Crystal	Symmetry	Method	Formation energy from the elements [eV/atom]	experimental value
AuClF	I-42d	rev-vdW-DF2	-0.61	-
LBO (LiB3O5)	Cm	r²SCANh	-2.51	Li2B6O10 (Pna21): formation enthalpy = -1113.7 kcal/mol (polycrystal, 298 K, solution calorimetry)
CoMn2NiSe4	P1	r²SCAN	-0.59	-
NNi3Zn	Pm-3m	r²SCAN	-0.17	-